ferroelectric LiTaO3 in R3c by r2SCAN meta-GGA → shear modulus 92.7 GPa, Young's modulus 226 GPa, Poisson ratio 0.22, density 7.45 g/cm³, hydrostatic bulk modulus 132 GPa, universal anisotropy index 0.07; vs experiment: shear modulus = 92.02 GPa (trigonal, 298 K, Hill average of single-crystal elastic constants), Young's modulus = 200 GPa (approximate value), Poisson's ratio = 0.207 (trigonal, 298 K, Hill average of single-crystal elastic constants), density = 7450 kg/m³ (single crystal, trigonal 3m), bulk modulus = 124.6 GPa (single crystal, 298 K, constant E, Reuss value from measured single-crystal elastic constants)
monoclinic RbHgBrF2 in No. 11 by r2SCAN+rVV10 → energy above hull 45 meV/atom, cohesive energy 2.79 eV/atom, density 5.57 g/cm³, formation energy with spin-orbit coupling -1.816 eV/atom
hexagonal La10Sb3Te3 in No. 189 by r2SCAN+rVV10 → colour CIELAB (L*) 63, colour CIELAB (a*) 14, colour CIELAB (b*) 0.00, colour CIELAB (C*) 14
tetragonal Y2RhIr3P4 in No. 115 by r2SCAN meta-GGA → mean Bader charge (Y) 1.80 e, mean Bader charge (Rh) -0.30 e, mean Bader charge (Ir) -0.76 e, mean Bader charge (P) -0.25 e
tetragonal La6Co13In in No. 140 by r2SCAN meta-GGA → site moments (In) -0.06 μB
orthorhombic Zn2SiO5 in No. 44 by r2SCAN meta-GGA → nearest neighbours (O–O) 1.45 Å, nearest neighbours (Si–O) 1.62 Å, nearest neighbours (Zn–O) 1.93 Å
monoclinic Sc2Ni3Ga9 in No. 15 by r2SCAN meta-GGA → nearest neighbours (Ni–Ga) 2.44 Å, nearest neighbours (Sc–Ga) 2.88 Å
monoclinic ScZrCoGe2 in No. 12 by r2SCAN meta-GGA → mean Bader basin volume (Sc) 10.9 Å³, mean Bader basin volume (Zr) 16.6 Å³, mean Bader basin volume (Co) 14.7 Å³, mean Bader basin volume (Ge) 21.0 Å³